Within PET-OMAD-S (machine-learned potential), Zr5Sc3Pb8 in Cm is found to have a Hill-averaged shear modulus G_H of 23.33 GPa, an isotropic Young's modulus in the Voigt–Reuss–Hill (VRH) scheme of 63.73 GPa, a highest Γ-point phonon frequency of the simulation cell of 199.0 cm-1, a Hill-averaged Poisson ratio of 0.366, a longitudinal sound velocity v_l (polycrystalline) of 3.378 km/s and a S-wave velocity of the polycrystalline material of 1.553 km/s.
CsRbSe in P4/nmm was studied in r²SCAN, where its Hill-averaged shear modulus G_H equals 5.83 GPa, its isotropic Young's modulus in the Voigt–Reuss–Hill (VRH) scheme equals 15.39 GPa, its elastic constant C11 equals 21.75 GPa, its elastic constant C12 equals 11.83 GPa, its elastic constant C13 equals 9.57 GPa and its elastic constant C33 equals 23.46 GPa.
CaZr5N6 in C2/m was studied in PET-MAD-S 1.6 (machine-learned potential), where its Hill-averaged shear modulus G_H equals 141.2 GPa, its isotropic Young's modulus in the Voigt–Reuss–Hill (VRH) scheme equals 344.6 GPa, its Hill-averaged Poisson ratio equals 0.220, its longitudinal sound velocity v_l (polycrystalline) equals 7.787 km/s, its S-wave velocity of the polycrystalline material equals 4.663 km/s and its elastic Debye temperature θ_D equals 664.2 K.
Within rVV10, MoReS4 in Pm is found to have a Hill-averaged shear modulus G_H of 32.53 GPa, an isotropic Young's modulus in the Voigt–Reuss–Hill (VRH) scheme of 81.61 GPa and a Hill-averaged Poisson ratio of 0.254.
Ba4Ir3RhSb4F4 in I-42m was studied in PET-MAD-S 1.6 (machine-learned potential), where its Hill-averaged shear modulus G_H equals 25.75 GPa, its isotropic Young's modulus in the Voigt–Reuss–Hill (VRH) scheme equals 67.20 GPa, its highest Γ-point phonon frequency of the simulation cell equals 281.6 cm-1, its mixing energy relative to BaRhSbF and BaIrSbF in the P4/nmm structure equals -1.956 meV/atom, its Hill-averaged Poisson ratio equals 0.305 and its longitudinal sound velocity v_l (polycrystalline) equals 3.351 km/s.
Within PET-MAD-S 1.6 (machine-learned potential), WPd12 in Im-3 is found to have a Hill-averaged shear modulus G_H of 59.36 GPa, an isotropic Young's modulus in the Voigt–Reuss–Hill (VRH) scheme of 159.3 GPa, an elastic constant C11 of 260.6 GPa, an elastic constant C12 of 122.0 GPa, an elastic constant C44 of 53.52 GPa and a Hill-averaged Poisson ratio of 0.342.
Within PBEsol, Na2CdBr2Cl2 in Cmmm is found to have a Hill-averaged shear modulus G_H of 9.98 GPa, an isotropic Young's modulus in the Voigt–Reuss–Hill (VRH) scheme of 25.25 GPa, a highest Γ-point phonon frequency of the simulation cell of 205.6 cm-1, a mixing energy relative to Na2CdBr4 and Na2CdCl4 in the Cmmm structure of -7.901 meV/atom, a Hill-averaged Poisson ratio of 0.265 and a longitudinal sound velocity v_l (polycrystalline) of 2.980 km/s.
Within PET-OMAD-S (machine-learned potential), BaPt2CuAu2 in Cccm is found to have a Hill-averaged shear modulus G_H of 43.23 GPa, an isotropic Young's modulus in the Voigt–Reuss–Hill (VRH) scheme of 115.5 GPa, a highest Γ-point phonon frequency of the simulation cell of 206.2 cm-1, a mixing energy relative to BaPt2Au3 and BaPt2Cu3 in the P6/mmm structure of -9.073 meV/atom, a Hill-averaged Poisson ratio of 0.336 and a longitudinal sound velocity v_l (polycrystalline) of 3.523 km/s.
SrPb3O4 in Pm-3m was studied in PBEsol, where its Hill-averaged shear modulus G_H equals 43.69 GPa, its isotropic Young's modulus in the Voigt–Reuss–Hill (VRH) scheme equals 114.3 GPa, its highest Γ-point phonon frequency of the simulation cell equals 228.7 cm-1, its Hill-averaged Poisson ratio equals 0.307, its longitudinal sound velocity v_l (polycrystalline) equals 4.106 km/s and its S-wave velocity of the polycrystalline material equals 2.165 km/s.
Within MACE-MPA-0+D3(BJ) (machine-learned potential), Cd4SiGeSe8 in Amm2 is found to have a Hill-averaged shear modulus G_H of 11.51 GPa, an isotropic Young's modulus in the Voigt–Reuss–Hill (VRH) scheme of 30.78 GPa, a highest Γ-point phonon frequency of the simulation cell of 406.9 cm-1, a Hill-averaged Poisson ratio of 0.337, a longitudinal sound velocity v_l (polycrystalline) of 3.039 km/s and a S-wave velocity of the polycrystalline material of 1.507 km/s.
CaPbBi2As2O12 in C2 was studied in MACE-MPA-0 (machine-learned potential), where its Hill-averaged shear modulus G_H equals 39.06 GPa, its isotropic Young's modulus in the Voigt–Reuss–Hill (VRH) scheme equals 102.0 GPa, its highest Γ-point phonon frequency of the simulation cell equals 603.2 cm-1, its mixing energy relative to CaBiAsO6 and PbBiAsO6 in the P312 structure equals 8.843 meV/atom, its Hill-averaged Poisson ratio equals 0.306 and its longitudinal sound velocity v_l (polycrystalline) equals 4.625 km/s.
Within r²SCAN, Cu4SnSiS6 in Cm is found to have a Hill-averaged shear modulus G_H of 31.57 GPa, an isotropic Young's modulus in the Voigt–Reuss–Hill (VRH) scheme of 83.52 GPa, a mixing energy relative to Cu2SiS3 and Cu2SnS3 in the Imm2 structure of 4.272 meV/atom, a Hill-averaged Poisson ratio of 0.323, a longitudinal sound velocity v_l (polycrystalline) of 5.243 km/s and a S-wave velocity of the polycrystalline material of 2.682 km/s.
Within PET-OMat-S (machine-learned potential), TiMnRuAl in F-43m is found to have a Hill-averaged shear modulus G_H of 89.60 GPa, an isotropic Young's modulus in the Voigt–Reuss–Hill (VRH) scheme of 230.2 GPa, an elastic constant C11 of 264.0 GPa, an elastic constant C12 of 135.6 GPa, an elastic constant C44 of 112.0 GPa and a Hill-averaged Poisson ratio of 0.285.
Within PET-OMAD-S (machine-learned potential), HfRhAl in Pnma is found to have a Hill-averaged shear modulus G_H of 45.58 GPa, an isotropic Young's modulus in the Voigt–Reuss–Hill (VRH) scheme of 124.2 GPa, a Hill-averaged Poisson ratio of 0.362, a longitudinal sound velocity v_l (polycrystalline) of 4.526 km/s, a S-wave velocity of the polycrystalline material of 2.103 km/s and an elastic Debye temperature θ_D of 276.6 K.
Ru3Co5 in Pmm2 was studied in MACE-MPA-0 (machine-learned potential), where its Hill-averaged shear modulus G_H equals 111.5 GPa, its isotropic Young's modulus in the Voigt–Reuss–Hill (VRH) scheme equals 288.3 GPa, its highest Γ-point phonon frequency of the simulation cell equals 237.8 cm-1, its Hill-averaged Poisson ratio equals 0.293, its longitudinal sound velocity v_l (polycrystalline) equals 6.102 km/s and its S-wave velocity of the polycrystalline material equals 3.299 km/s.
Within MACE-MPA-0 (machine-learned potential), Sc6Ru5Co in Immm is found to have a Hill-averaged shear modulus G_H of 59.54 GPa, an isotropic Young's modulus in the Voigt–Reuss–Hill (VRH) scheme of 156.3 GPa, a Hill-averaged Poisson ratio of 0.313, a longitudinal sound velocity v_l (polycrystalline) of 5.572 km/s, a S-wave velocity of the polycrystalline material of 2.907 km/s and an elastic Debye temperature θ_D of 381.3 K.
BaRhBiO6 in P312 was studied in PBEsol, where its Hill-averaged shear modulus G_H equals 29.97 GPa, its isotropic Young's modulus in the Voigt–Reuss–Hill (VRH) scheme equals 80.18 GPa, its elastic constant C11 equals 160.1 GPa, its elastic constant C12 equals 96.27 GPa, its elastic constant C13 equals 50.73 GPa and its elastic constant C33 equals 87.41 GPa.
CsRbH2Br4 in I422 was studied in r²SCAN, where its Hill-averaged shear modulus G_H equals 5.29 GPa, its isotropic Young's modulus in the Voigt–Reuss–Hill (VRH) scheme equals 13.79 GPa, its elastic constant C11 equals 19.50 GPa, its elastic constant C12 equals 11.34 GPa, its elastic constant C13 equals 7.71 GPa and its elastic constant C33 equals 14.74 GPa.
Ni7Cu2 in P-62m was studied in MACE-MPA-0 (machine-learned potential), where its Hill-averaged shear modulus G_H equals 64.36 GPa, its isotropic Young's modulus in the Voigt–Reuss–Hill (VRH) scheme equals 172.1 GPa, its elastic constant C11 equals 292.7 GPa, its elastic constant C12 equals 140.3 GPa, its elastic constant C13 equals 95.23 GPa and its elastic constant C33 equals 333.6 GPa.
Cd2Si2P3As in C2 was studied in PET-MAD-S 1.6 (machine-learned potential), where its Hill-averaged shear modulus G_H equals 37.96 GPa, its isotropic Young's modulus in the Voigt–Reuss–Hill (VRH) scheme equals 97.21 GPa and its Hill-averaged Poisson ratio equals 0.281.
Within r²SCAN, Rb3AuBr2 in Immm is found to have a Hill-averaged shear modulus G_H of 6.49 GPa, an isotropic Young's modulus in the Voigt–Reuss–Hill (VRH) scheme of 16.71 GPa, a Hill-averaged Poisson ratio of 0.287, a longitudinal sound velocity v_l (polycrystalline) of 2.313 km/s, a S-wave velocity of the polycrystalline material of 1.264 km/s and an elastic Debye temperature θ_D of 121.0 K.
Ag2HgSnS2Se2 in P1 was studied in PET-OMAD-S (machine-learned potential), where its Hill-averaged shear modulus G_H equals 12.96 GPa, its isotropic Young's modulus in the Voigt–Reuss–Hill (VRH) scheme equals 35.79 GPa, its highest Γ-point phonon frequency of the simulation cell equals 328.3 cm-1, its Hill-averaged Poisson ratio equals 0.381, its longitudinal sound velocity v_l (polycrystalline) equals 3.312 km/s and its S-wave velocity of the polycrystalline material equals 1.451 km/s.
HfNb4C3 in P6_3/mmc was studied in PET-MAD-S 1.6 (machine-learned potential), where its Hill-averaged shear modulus G_H equals 88.97 GPa, its isotropic Young's modulus in the Voigt–Reuss–Hill (VRH) scheme equals 230.3 GPa, its elastic constant C11 equals 341.2 GPa, its elastic constant C12 equals 118.8 GPa, its elastic constant C13 equals 109.4 GPa and its elastic constant C33 equals 322.8 GPa.
Within PET-MAD-S 1.6 (machine-learned potential), Sc8TeSe7 in C2/m is found to have a Hill-averaged shear modulus G_H of 48.06 GPa, an isotropic Young's modulus in the Voigt–Reuss–Hill (VRH) scheme of 121.5 GPa, a highest Γ-point phonon frequency of the simulation cell of 261.4 cm-1, a mixing energy relative to ScTe and ScSe in the P63/mmc structure of 21.62 meV/atom, a Hill-averaged Poisson ratio of 0.263 and a longitudinal sound velocity v_l (polycrystalline) of 5.396 km/s.
Ba3Hf2MnO9 in P-3m1 was studied in PET-OMat-S (machine-learned potential), where its Hill-averaged shear modulus G_H equals 102.2 GPa, its isotropic Young's modulus in the Voigt–Reuss–Hill (VRH) scheme equals 250.9 GPa, its elastic constant C11 equals 289.3 GPa, its elastic constant C12 equals 85.06 GPa, its elastic constant C13 equals 85.51 GPa and its elastic constant C33 equals 287.6 GPa.
Within PBEsol, WZ InP is found to have a Hill-averaged shear modulus G_H of 31.83 GPa, an isotropic Young's modulus in the Voigt–Reuss–Hill (VRH) scheme of 82.35 GPa, an elastic constant C11 of 112.5 GPa, an elastic constant C12 of 48.84 GPa, an elastic constant C13 of 36.46 GPa and an elastic constant C33 of 130.6 GPa. Measurements on InP (F-43m) find a Young's modulus of 95 GPa (polycrystal). Measurements on InP (zincblende, F-43m) find a shear modulus of 36.5 GPa (isotropic polycrystal average).
Within PBEsol, CdGa4Bi4S in R3m is found to have a Hill-averaged shear modulus G_H of 21.86 GPa, an isotropic Young's modulus in the Voigt–Reuss–Hill (VRH) scheme of 56.20 GPa, an elastic constant C11 of 78.07 GPa, an elastic constant C12 of 28.09 GPa, an elastic constant C13 of 24.29 GPa and an elastic constant C33 of 83.26 GPa.
PdAuSnSb in P3m1 was studied in SevenNet-l3i5 (machine-learned potential), where its Hill-averaged shear modulus G_H equals 15.48 GPa, its isotropic Young's modulus in the Voigt–Reuss–Hill (VRH) scheme equals 43.82 GPa, its elastic constant C11 equals 103.7 GPa, its elastic constant C12 equals 79.95 GPa, its elastic constant C13 equals 71.22 GPa and its elastic constant C33 equals 126.2 GPa.
CoAl3 in P63/mmc was studied in MEAM (force field), where its Hill-averaged shear modulus G_H equals 40.52 GPa, its isotropic Young's modulus in the Voigt–Reuss–Hill (VRH) scheme equals 107.6 GPa, its elastic constant C11 equals 170.9 GPa, its elastic constant C12 equals 108.2 GPa, its elastic constant C13 equals 44.81 GPa and its elastic constant C33 equals 201.3 GPa.
Within PET-OMat-S (machine-learned potential), Sc3CuZn3Si2 in P-62m is found to have a Hill-averaged shear modulus G_H of 64.66 GPa, an isotropic Young's modulus in the Voigt–Reuss–Hill (VRH) scheme of 157.7 GPa, an elastic constant C11 of 163.5 GPa, an elastic constant C12 of 39.25 GPa, an elastic constant C13 of 71.15 GPa and an elastic constant C33 of 156.8 GPa.
Within PET-OMat-S (machine-learned potential), ScFeIrRh in F-43m is found to have a Hill-averaged shear modulus G_H of 64.40 GPa, an isotropic Young's modulus in the Voigt–Reuss–Hill (VRH) scheme of 171.9 GPa, an elastic constant C11 of 240.2 GPa, an elastic constant C12 of 140.0 GPa, an elastic constant C44 of 76.19 GPa and a Hill-averaged Poisson ratio of 0.335.
Fe8Pt4NiPd in Amm2 was studied in EAM (force field) (remark: doubtful: it relaxed to a cell whose proportions differ from the given one's by over 8%), where its Hill-averaged shear modulus G_H equals 53.09 GPa, its isotropic Young's modulus in the Voigt–Reuss–Hill (VRH) scheme equals 145.6 GPa, its highest Γ-point phonon frequency of the simulation cell equals 323.4 cm-1, its mixing energy relative to Fe4Pt2Ni and Fe4Pt2Pd in the I4mm structure equals 12.02 meV/atom, its Hill-averaged Poisson ratio equals 0.371 and its longitudinal sound velocity v_l (polycrystalline) equals 4.405 km/s.